Simulation summary

## HfZrCl8 (P2)
LAK results
calculated minimum direct energy gap: 4.119 eV

## olivine-type Al2BeO4
HSE06@PBE results
calculated minimum direct energy gap: 7.942 eV
experiment: band gap 9.0 eV (chrysoberyl, single crystal)